| Formula | Space group | System | Method | Theoretical bandgap [eV] |
|---|---|---|---|---|
| tetragonal ordered Zr0.25Ti0.75O2 | P-4m2 | at 8 GPa | GGA-PBE | 2.0 |